Simulation summary

CrMnNbTa (No. 99) was studied in DFT-r2SCAN, where its average volume per atom equals 14 Å^3/atom. Within DFT-r2SCAN, Cu8Mg3Zr (No. 156) is found to have an average volume per atom of 14 Å^3/atom. CoFeAlO4 (P41) was studied in r2SCAN+U, where its average volume per atom equals 10 Å^3/atom. Within DFT-r2SCAN, In6Mg2Sr (No. 71) is found to have an average volume per atom of 28 Å^3/atom. Na3LiBe2F8 (P21/c) was studied in DFT-r2SCAN, where its average volume per atom equals 11 Å^3/atom. Ca3Ga2Zn4 (No. 12) was studied in DFT-r2SCAN, where its average volume per atom equals 21 Å^3/atom. Cl4FrMnTl (No. 11) was studied in r2SCAN+U+rVV10, where its average volume per atom equals 31 Å^3/atom. Within DFT-r2SCAN, Mn2Rh3Si (No. 65) is found to have an average volume per atom of 14 Å^3/atom. Cr3RuRh4 (I4/mmm) was studied in DFT-r2SCAN, where its average volume per atom equals 14 Å^3/atom. BiFeO5Sr2 (No. 36) was studied in r2SCAN+U, where its average volume per atom equals 16 Å^3/atom. Ba7Pt2Au2In (I4/mmm) was studied in DFT-r2SCAN, where its average volume per atom equals 42 Å^3/atom. Within r2SCAN+rVV10, Eu2S2SiTe2 (No. 11) is found to have an average volume per atom of 27 Å^3/atom.